Calculated properties

| Crystal | Case | Method | Remark | Result |
|---|---|---|---|---|
| amorphous In-Ga-Zn oxide (In:Ga:Zn = 3:2:1) | In atom (bonded to 6 O; 3.62 Å from the defect) at an O vacancy holding one H (charge -1; as H on metal; the missing O was bonded to 2 In, 1 Ga and 1 Zn; nearest metals Ga at 1.9 Å, Zn at 2.1 Å, In at 2.2 Å, In at 2.4 Å and In at 3.6 Å) | DFT (r2SCAN) | such values missed their lab check, which had only other elements; a learned potential made the glass; it may ionize in a larger cell; metals trap two of the electrons, and in HSE06 such forms are almost never as stable as charge +1 | quadrupole coupling C_Q of ¹¹⁵In 265 MHz; field-gradient asymmetry η 0.56 |
| amorphous In-Zn oxide (In:Zn = 2:1) | In atom (bonded to 6 O and 1 H; to 6 O without the defect; 2.11 Å from the defect) at interstitial H (charge -1; as H on metal; nearest metals Zn at 1.7 Å, In at 2.1 Å, In at 2.2 Å, In at 3.0 Å and In at 3.0 Å) | HSE06 on r2SCAN geometries | such values missed their lab check, which had only other elements; a learned potential made the glass; usually not the lowest form at this charge; the sign means little, as η is near 1 | quadrupole coupling C_Q of ¹¹⁵In 108 MHz |
| a-In-Ga-O (cation ratio In:Ga = 3:1) | In atom (with a share of the trapped electrons; neighbours O at 2.15, 2.15, 2.20, 2.28 and 2.33 Å; nearest metal In at 2.96 Å; 3.13 Å from the defect) at interstitial H (charge -1; as a hydroxyl; nearest metals Ga at 2.4 Å, In at 2.6 Å, In at 2.7 Å, In at 2.8 Å and In at 2.9 Å) | HSE06 on r2SCAN geometries | such values missed their lab check, which had only other elements; a learned potential made the glass; metals trap two of the electrons, and in HSE06 such forms are almost never as stable as charge +1; includes a lasting rearrangement of the glass | quadrupole coupling C_Q of ¹¹⁵In -123 MHz; field-gradient asymmetry η 0.16 |
| a-In-Zn-O (cation ratio In:Zn = 5:1) | In atom (bonded to 5 O at 2.06 to 2.17 Å), defect-free, quenched sample 3 | r2SCAN with semicore states | such values missed their lab check, which had only other elements; a learned potential made the glass | quadrupole coupling C_Q of ¹¹⁵In 266 MHz |